First-principles data

When Li3GaO3 [#148] is calculated with r2SCAN+rVV10, the calculated band gap is 4.7 eV.